Compound, Symmetry, Functional, Result
tetragonal CsSnBr3, #127, r2SCAN+rVV10, mass density 4.29 g/cc; decomposition energy ΔE_d (compound minus competing phases) 1 meV atom⁻¹; atomisation energy per atom 3.09 eV/atom
Sc3ON, Imm2, "the learned potential PET-MAD, at its own relaxed structure and not DFT's", "MLIP-relaxed volume 13.65 Å³/atom; formation energy from a machine learning potential at its own optimized geometries -2.176 eV/atom; formation energy with respect to competing phases, with relaxations and energies from the same ML interatomic potential 57 meV atom⁻¹"
cubic RbPtP, #198, DFT (r2SCAN), "line resistivity at 8 nm linewidth and 300 K (square cross-section, r2SCAN) 71.3 μΩ cm"
cubic Cs2GaSbCl6, #225, r2SCAN+rVV10, mass density 3.53 g/cc; decomposition energy ΔE_d (compound minus competing phases) 149 meV atom⁻¹; atomisation energy per atom 3.12 eV/atom